DFT results

Compound	Case	Functional	Remark	Result
near-interface oxygen vacancy in a-Al$_2$O$_3$/a-InGaZn$_4$O$_7$	in the amorphous InGaZn$_4$O$_7$, 6.4 Å away from interface 1	TASK	one site in one model; a metastable level in HSE06; the same calculation in HSE06 missed its lab check	transition level above valence band of amorphous InGaZn4O7 (+1/0) 1.10 eV
near-interface oxygen vacancy in a-HfO$_2$/a-InGaZn$_4$O$_7$	distance to interface 1 = 6.7 Å, in a-InGaZn$_4$O$_7$, nearest neighbors 2 × Ga, 1 × Zn	TASK	one site in one model; one charge is only metastable; not converged with the cell's size; a lower structure may be missing; the same calculation in HSE06 missed its lab check	transition level above valence band of amorphous InGaZn4O7 (+2/+1) 3.70 eV